Simulation summary

AlCuLi2As2 (space group R3m) (at 10 GPa) was studied in PBEsol, where its unit cell dimension a equals 3.960 Å, its cell parameter along the c axis equals 19.47 Å, its D_calc equals 4.792 g/cm3, its mean nearest-neighbour distance equals 2.353 Å, its minimum distance from Li to its nearest neighbors equals 2.274 Å and its first-shell Li bond distance (max.) equals 2.849 Å.
Zn6S5Se (space group P3m1) was studied in LDA, where its unit cell dimension a equals 3.772 Å, its cell parameter along the c axis equals 18.53 Å, its D_calc equals 4.593 g/cm3 and its mean nearest-neighbour distance equals 2.300 Å.
β-Ga2O3 (space group C2/m) was studied in PBE, where its unit cell dimension a equals 12.47 Å, its unit cell dimension b equals 3.088 Å, its cell parameter along the c axis equals 5.883 Å, its D_calc equals 5.657 g/cm3, its mean nearest-neighbour distance equals 1.890 Å and its angle β between the conventional lattice vectors a and c equals 103.7 deg. When Ga2O3 (C2/m) is measured, a = 4.982, c = 13.433 Å (298 K, on the paper's own axes) and the density is 5.88 g/cm³ (β, X-ray density).
GeTe3S (space group Cm) was studied in rev-vdW-DF2, where its unit cell dimension a equals 12.68 Å, its unit cell dimension b equals 4.012 Å, its cell parameter along the c axis equals 12.29 Å, its D_calc equals 5.594 g/cm3, its mean nearest-neighbour distance equals 2.723 Å and its angle β between the conventional lattice vectors a and c equals 112.2 deg.
CoNiSi4 (space group R-3m) (+3% biaxial strain in the (0001) plane) was studied in PBEsol, where its unit cell dimension a equals 3.882 Å, its cell parameter along the c axis equals 18.16 Å, its D_calc equals 4.832 g/cm3, its mean nearest-neighbour distance equals 2.306 Å, its minimum distance from Si to its nearest neighbors equals 2.269 Å and its first-shell Si bond distance (max.) equals 2.745 Å.
Within r2SCAN, Co6VTa (space group P-6m2) (at 8 GPa) is found to have a unit cell dimension a of 4.991 Å, a cell parameter along the c axis of 4.016 Å, a D_calc of 11.22 g/cm3, a mean nearest-neighbour distance of 2.422 Å, a minimum distance from Co to its nearest neighbors of 2.358 Å and a first-shell Co bond distance (max.) of 2.633 Å.
SnHfSr2O6 (space group P4/mmm) (at 7.5 GPa) was studied in PBEsol, where its unit cell dimension a equals 4.033 Å, its cell parameter along the c axis equals 8.013 Å, its D_calc equals 7.241 g/cm3, its mean nearest-neighbour distance equals 2.172 Å, its minimum distance from Sr to its nearest neighbors equals 2.830 Å and its first-shell Sr bond distance (max.) equals 2.855 Å.
Within PBEsol, perovskite MgGeO3 (space group Pnma) is found to have a unit cell dimension a of 5.143 Å, a unit cell dimension b of 7.251 Å, a cell parameter along the c axis of 4.963 Å, a D_calc of 5.202 g/cm3, a mean nearest-neighbour distance of 1.926 Å and a minimum distance from Ge to its nearest neighbors of 1.887 Å. Experiment gives MgGeO3 (ilmenite, R-3) a density of 4.97 g/cm³.